First-principles data

r2SCAN+rVV10 gives anti-ThCr2Si2-type BiLa₂O₂ (face: (0 0 1), rich: Bi) a minimum surface energy among (001) terminations at the Bi-rich end of the chemical potential range of 0.96 J m-2 and a work function of the most stable (001) termination in the Bi-rich limit of 5.10 eV.